trigonal Pt₂Ni₃Pb₄ (space group P3m1) (-2.25% biaxial strain in the (0001) plane) was studied in DFT-r2SCAN, where its out-of-plane strain normal to (0001) equals 1.767 %.

Within r2SCAN+rVV10, Sn3Br4I2 (space group P-3m1) (+1% biaxial strain in the (0001) plane) is found to have an out-of-plane strain normal to (0001) of -1.260 %.

Sc3IrO6 (space group R-3) (+1% biaxial strain in the (0001) plane) was studied in DFT-r2SCAN, where its out-of-plane strain normal to (0001) equals -1.293 %.

Within DFT-r2SCAN, ZrNi2Ge (space group P63/mmc) (+2.4% biaxial strain in the (0001) plane) is found to have an out-of-plane strain normal to (0001) of -1.645 %.

hexagonal tungsten ditelluride (WTe₂) (space group P6̄m2) (-1.5% biaxial strain in the (0001) plane) was studied in r2SCAN+rVV10, where its out-of-plane strain normal to (0001) equals 1.054 %.

Within DFT-r2SCAN, trigonal Co₂Ga₂Ge (space group P3̄m1) (+1% biaxial strain in the (0001) plane) is found to have an out-of-plane strain normal to (0001) of -0.576 %.

Within DFT-PBEsol, wurtzite germanium carbide (-2.25% biaxial strain in the (0001) plane) is found to have an out-of-plane strain normal to (0001) of 0.498 %.

hexagonal CeCo₃B₂ (space group P6/mmm) (+3% biaxial strain in the (0001) plane) was studied in DFT-r2SCAN, where its out-of-plane strain normal to (0001) equals -3.323 %.

Within DFT-r2SCAN, trigonal IrGe₄ (space group P3₁21) (-1.5% biaxial strain in the (0001) plane) is found to have an out-of-plane strain normal to (0001) of 0.939 %.

Mo15Sn2Se19 (space group R-3c) (-3% biaxial strain in the (0001) plane) was studied in DFT-r2SCAN, where its out-of-plane strain normal to (0001) equals 3.262 %.

Within DFT-r2SCAN, rhombohedral InBiS₂ (space group R3̄m) (+0.8% biaxial strain in the (0001) plane) is found to have an out-of-plane strain normal to (0001) of -0.245 %.

Within DFT-r2SCAN, rhombohedral platinum (Pt) (space group R3̄m) (-2% biaxial strain in the (0001) plane) is found to have an out-of-plane strain normal to (0001) of 2.260 %.

Within rev-vdW-DF2, trigonal Ac₂SiI₂ (space group P3̄m1) (-1% biaxial strain in the (0001) plane) is found to have an out-of-plane strain normal to (0001) of 0.865 %.

hexagonal MgPbSSe (space group P6̄m2) (+1.6% biaxial strain in the (0001) plane) was studied in DFT-PBEsol, where its out-of-plane strain normal to (0001) equals -0.951 %.

Within r2SCAN+rVV10, trigonal Ge₂Bi₂S₅ (space group P3̄m1) (+2.4% biaxial strain in the (0001) plane) is found to have an out-of-plane strain normal to (0001) of -2.200 %.

hexagonal Pt₂In (space group P6₃/mmc) (-1% biaxial strain in the (0001) plane) was studied in DFT-r2SCAN, where its out-of-plane strain normal to (0001) equals 0.718 %.

rhombohedral GeSb₂S₄ (space group R3m) (-1.6% biaxial strain in the (0001) plane) was studied in rev-vdW-DF2, where its out-of-plane strain normal to (0001) equals 1.873 %.

Within r2SCAN+D3(BJ), trigonal ordered ZrPtSe₂.₅Te₁.₅ (space group P3m1) (-2.4% biaxial strain in the (0001) plane) is found to have an out-of-plane strain normal to (0001) of 2.537 %.

Y3Ni2Ag3 (space group P-62m) (-1% biaxial strain in the (0001) plane) was studied in DFT-r2SCAN, where its out-of-plane strain normal to (0001) equals 1.170 %.

Within DFT-PBEsol, trigonal Mn₂Ga₃ (space group P3̄m1) (-2.4% biaxial strain in the (0001) plane) is found to have an out-of-plane strain normal to (0001) of 0.844 %.

trigonal ZrTaNb (space group P3m1) (-2.4% biaxial strain in the (0001) plane) was studied in DFT-r2SCAN, where its out-of-plane strain normal to (0001) equals 2.696 %.

rhombohedral Hf₂TaCo₉ (space group R3̄m) (+0.75% biaxial strain in the (0001) plane) was studied in DFT-r2SCAN, where its out-of-plane strain normal to (0001) equals -0.565 %.

Within DFT-r2SCAN, rhombohedral Au₂SnSb₂ (space group R3̄m) (-1.5% biaxial strain in the (0001) plane) is found to have an out-of-plane strain normal to (0001) of 2.545 %.

Within DFT-HSE06, rhombohedral CaSnC₂O₆ (space group R3̄) (-1.5% biaxial strain in the (0001) plane) is found to have an out-of-plane strain normal to (0001) of 2.269 %.